First-principles data

Crystal; Symmetry; System; Theory; Remark; Result
beta-Si3N4; P63/m, #176; (P_{Si} + C_{N}) complex, charge +1, spin 1/2, on the N site with 3 Si at a mean 1.73 Å, about Cs symmetry, nucleus: N with 3 Si at 1.73 to 1.75 Å, 2.82 Å from the atom with the most spin, mean of 2 alike; HSE06; -; "isotropic ¹⁴N hfcc 7.45 MHz; b(¹⁴N) in A∥ = a + 2b 4.01 MHz; ¹⁴N NQCC -1.82 MHz; quadrupolar asymmetry parameter η_Q 0.03; ∫(ρ↑ − ρ↓) dV over the atom's Voronoi cell 0.071 electrons; net s-electron spin within the atom's projector augmented-wave sphere 0.003 electrons"
GaN; -; (H_{i} + Vac_{Ga}) complex, charge +1, spin 3/2, about Cs symmetry, nucleus: N with 4 Ga at 1.94 to 1.96 Å, 2.99 Å from the atom with the most spin, mean of 4 alike; r²SCAN on HSE06 geometries; "a state with opposed spins is lower; the ground state is unsure; in a test radical the isotropic part was over 25% off the all-electron value"; "isotropic ¹⁴N hfcc 1.80 MHz; b(¹⁴N) in A∥ = a + 2b 0.97 MHz"